{"formula": "O dangling bond (backed by one Si) with added CH3 near the interface of SiO2 on the polar faces of 4H-SiC", "case": "3.3 Å into the amorphous SiO2 from interface 1, the Si face, (0001), of 4H-SiC against SiO2", "xc": "HISS", "remark": "one site in one model; a lower structure may be missing; the same calculation in HSE06 missed its lab check", "transition level above valence band of 4H-SiC (+2/0) [eV]": 1.02}